r²SCAN+rVV10 predicts that Gd(OH)S (P2_1/m) has a largest atom-resolved magnetic moment of 6.89 μ_B, a saturation magnetization of 0.00 T and an energy by which FM order is favored over the best competing order of -3 meV per magnetic atom.
r²SCAN+rVV10 gives RbScCl3 (Imma) a largest atom-resolved magnetic moment of 0.62 μ_B, a saturation magnetization of 0.09 T, an unsigned degree of spin polarisation at EF of 99 % and an energy by which FM order is favored over the best competing order of 4 meV per magnetic atom.
r²SCAN+U predicts that CoFeF6 (P-1) has a largest atom-resolved magnetic moment of 4.06 μ_B, a saturation magnetization of 0.12 T and an energy by which FM order is favored over the best competing order of -139 meV per magnetic atom.
r²SCAN+U gives Cr2ClF5 (C2) a largest atom-resolved magnetic moment of 2.41 μ_B, a saturation magnetization of 0.00 T and an energy by which FM order is favored over the best competing order of -13 meV per magnetic atom.